Q: What does LDA give for NbPtCu in P-6m2, No. 187?
A: The density of states within about 0.2 eV of the Fermi level is 0.682 states/eV per atom and the mean Fermi velocity is 4.970 10⁵ m/s.

Q: What does PBEsol give for the (110) surface of TaPdZn2 in P4/mmm (8.1 Å film)?
A: The work function is 4.6 eV.

Task: estimate the r2SCAN result for the (100) surface of AuAg8 in I4/mmm (17.2 Å film).
Answer: surface energy 1.1 J/m²

Task: estimate the HSEsol result for the (110) HfTiMoCo surface in F-43m, No. 216 (6.6 Å film) (remark: doubtful: it includes the strain energy of another functional's geometry).
Answer: surface energy 2.8 J/m²